Simulation summary

InGaZnO$_4$ with an amorphous structure, O atom (bonded to 2 In, 1 Ga and 1 Zn; to 2 In and 2 Ga without the defect; 2.80 Å from the defect) at an O vacancy holding one H (charge -1; as H on metal; the missing O was bonded to 1 In and 2 Ga; nearest metals Ga at 1.5 Å, Zn at 1.6 Å, Zn at 2.3 Å, Ga at 2.5 Å and Ga at 3.0 Å); HSE06 on r2SCAN geometries (remark: such values missed their lab check; a learned potential made the glass; metals trap two of the electrons, and in HSE06 such forms are almost never as stable as charge +1); ¹⁷O QCC (C_Q) 3.88 MHz